First-principles data

Formula  Case  Theory  Remark  Core-level Ir 4f7/2 binding energy (from the Fermi level, calibrated to one measured line) [eV]  Core-level Ir 4f7/2 binding-energy shift (relative to the substrate's own line) [eV]
pristine Ir(111)  surface Ir atom (bonded to 9 Ir, and to C of the adsorbate; 0.2 Å above the adsorbate-free surface's top heavy atom; one of 2 alike) beside the adsorbed product of the step W(CO)5* → W(CO)4* + CO* (earlier: W(CO)6 dissociates at its bond to CO), at a coverage of 0.98/nm²  RPBE ΔSCF on r²SCAN+rVV10 geometries  its lab check passed, but had no case like this; the product may have lower forms  61.06  0.25